Simulation summary

Within r2SCAN+D3(BJ), a neutral lithium interstitial defect (Li(i)) in Sc2InGaN4 (space group Pmmm, orthorhombic) (32-atom cell, from the pure elements) is found to have a defect formation energy of 1.90 eV.